Simulation summary

Formula	Space group	Theory	ΔE(VB1–VB2) [eV]
monoclinic Na$_{5}$LiCl$_{6}$	C2/m	r²SCAN	0.00